DFT results

Compound, Symmetry, System, Method, Remark, Result
orthorhombic TaWN2, "Pmm2, #25", "N-site F (next to 4 Ta and 2 W), F doping level: 25%", PBE, -, density of states within about 0.4 eV of the Fermi level 0.503 states/eV per atom
tetragonal Fe2CoNi, "P4/mmm, #123", "(110) surface, 4.1 Å thick film", WC, doubtful: it includes the strain energy of another functional's geometry, surface energy 2.47 J/m²
monoclinic ordered Cd0.5Zn0.25Hg0.25S0.25Se0.75, "Pm, #6", "Se-site Sb (next to 1 Cd, 2 Hg and 1 Zn), site fraction 1/12", PBE, doubtful: it includes the strain energy of another functional's geometry, substitution energy 1.73 eV
K2TiF6, P-3m1, "(10-10) surface, 15.1 Å film", PBE, -, electron affinity 2.61 eV
wurtzite AlP, P63mc, "(11-20) surface, 7.8 Å film", LDA, doubtful: it includes the strain energy of another functional's geometry, surface energy 1.00 J/m²
cubic strontium disilicide, "P4_132, #213", "Si-site Ni, site fraction 1/16", r2SCAN, -, substitution energy -0.30 eV
FeB, Pnma, "(001) surface, 4.0 Å film", LDA, -, density of states within about 0.2 eV of the Fermi level 0.380 states/eV per atom; spin polarisation near the Fermi level -42.77 %; largest spin moment on one atom 2.483 μB
potassium chloride, -, "(110) surface slab, roughly 11 Å in thickness, outermost K sites occupied by Na", PBE, -, mean distance to the nearest neighbour 2.953 Å; height between the outermost atoms 8.654 Å; distance from a replaced site to the nearest atom of the rest of the film 2.786 Å
Ni2PdSb4, C2/m, "(001) surface, 5.3 Å film", PET-OMat-S (machine-learned potential), -, surface energy 0.28 J/m²
orthorhombic CoNi2Si6, "Immm, #71", "(100) surface, 3.8 Å thick film", r2SCAN, -, surface energy 1.59 J/m²
ordered MoSeTe0.5S0.5, -, two-dimensional structure, optB88-vdW, -, theoretical gap between filled and empty levels 0.021 eV
monoclinic ordered SnS0.5Se1.5, "Pc, #7", "two-dimensional structure, 2-layer", r2SCAN+D3(BJ), -, mean distance to the nearest neighbour 2.644 Å; height between the outermost atoms 9.363 Å; mean spacing of the layers 6.181 Å